Computed values

Calculations on a substitutional molybdenum impurity at the vanadium site in A15 V₃Sn (1/24 substitution) with GGA-PBEsol yield an electronic density of states near the Fermi level (within about 0.4 eV) of 1.317 states/eV per atom.